Simulation summary

| crystal | symmetry | method | reflectance at 450 nm [%] | reflectance at 550 nm [%] | reflectance at 633 nm [%] | reflectance at 650 nm [%] |
|---|---|---|---|---|---|---|
| NiSbTe | Pmn21 | r2SCAN | 56 | 57 | 54 | 54 |
| PtHg4 | Im-3m | r2SCAN | 50 | 63 | 66 | 66 |
| Al3In2RhLa3 | P-62m | r2SCAN | 50 | 52 | 52 | 51 |
| spinel Co2CuSe4 | Fd-3m | r2SCAN | 41 | 47 | 45 | 45 |
| Y4Si3 | I-43d | r2SCAN | 37 | 47 | 48 | 49 |
| Sc2AsSe | P63/mmc | r2SCAN | 30 | 30 | 30 | 30 |
| Zn2NiZr6 | P-62m | r2SCAN | 59 | 57 | 57 | 56 |
| AgY2O4 | I4/mmm | r2SCAN | 8 | 5 | 35 | 44 |
| Ba3Pt3Ga8 | Immm | r2SCAN | 49 | 56 | 57 | 56 |
| GaBi | P21/m | r2SCAN+rVV10 | 82 | 85 | 84 | 84 |
| PdRh2V | P4/mmm | r2SCAN | 71 | 71 | 71 | 71 |
| SrLa7 | Fm-3m | r2SCAN | 72 | 69 | 67 | 68 |